Computed values

In-Ga-Zn oxide (amorphous, 1:3:2 metal atomic ratio), Zn atom (neighbours O at 1.92, 1.95 and 2.33 Å; H at 1.65 Å; nearest metal Zn at 2.90 Å; 1.65 Å from the defect) at an O vacancy holding one H (charge 0; as H on metal; the missing O was bonded to 1 In, 1 Ga and 1 Zn; nearest metals Zn at 1.8 Å, Ga at 1.8 Å, In at 2.5 Å, Ga at 3.1 Å and Zn at 3.2 Å)
functional: HSE06 on r2SCAN geometries
remark: not checked against measurements; a learned potential made the glass; the isotropic part lacks core polarization; this form is never the stable one in HSE06
isotropic HFCC of ⁶⁷Zn: -7.6 MHz
zinc-67 principal hyperfine parameter A of smallest magnitude: -0.6 MHz
principal value of A(⁶⁷Zn) with the second-largest magnitude: -10.1 MHz
largest-magnitude principal value of the ⁶⁷Zn hyperfine tensor: -12.2 MHz

amorphous Ga-Zn oxide (Ga:Zn = 1:5), Zn atom (neighbours O at 1.93, 1.94 and 2.00 Å; nearest metal Zn at 2.88 Å; 1.99 Å from the defect) at an O vacancy holding one H (charge 0; as H on metal; the missing O was bonded to 1 Ga and 3 Zn; nearest metals Ga at 1.7 Å, Zn at 2.0 Å, Zn at 2.0 Å, Zn at 2.2 Å and Zn at 3.1 Å)
functional: DFT-r2SCAN
remark: not checked against measurements; a learned potential made the glass; the isotropic part lacks core polarization; this form is never the stable one in HSE06
isotropic HFCC of ⁶⁷Zn: 99.0 MHz
zinc-67 principal hyperfine parameter A of smallest magnitude: 89.0 MHz
principal value of A(⁶⁷Zn) with the second-largest magnitude: 93.0 MHz
largest-magnitude principal value of the ⁶⁷Zn hyperfine tensor: 115 MHz

amorphous In-Ga-Zn oxide (In:Ga:Zn = 3:1:1), Zn atom (neighbours O at 1.91, 1.94 and 2.04 Å; nearest metal In at 2.79 Å; 1.73 Å from the defect) at an O vacancy (charge +1; the missing O was bonded to 2 In and 2 Zn; nearest metals Zn at 1.7 Å, In at 2.1 Å, Zn at 2.3 Å, In at 2.4 Å and In at 3.8 Å)
functional: DFT-r2SCAN
remark: not checked against measurements; a learned potential made the glass; it may ionize in a larger cell; the isotropic part lacks core polarization; this form is never the stable one in HSE06
isotropic HFCC of ⁶⁷Zn: 164 MHz
zinc-67 principal hyperfine parameter A of smallest magnitude: 153 MHz
principal value of A(⁶⁷Zn) with the second-largest magnitude: 157 MHz
largest-magnitude principal value of the ⁶⁷Zn hyperfine tensor: 182 MHz

InGaZnO4 (amorphous, low density, 5.53 g/cm³), Zn atom (neighbours O at 1.91, 1.99 and 1.99 Å; nearest metal Zn at 2.79 Å; 2.22 Å from the defect) at an O vacancy (charge +1; the missing O was bonded to 3 In and 1 Zn; nearest metals In at 1.9 Å, Zn at 2.2 Å, In at 2.5 Å, In at 2.8 Å and In at 2.9 Å)
functional: HSE06 on r2SCAN geometries
remark: not checked against measurements; a learned potential made the glass; the isotropic part lacks core polarization; this form is never the stable one in HSE06
isotropic HFCC of ⁶⁷Zn: 176 MHz
zinc-67 principal hyperfine parameter A of smallest magnitude: 165 MHz
principal value of A(⁶⁷Zn) with the second-largest magnitude: 169 MHz
largest-magnitude principal value of the ⁶⁷Zn hyperfine tensor: 193 MHz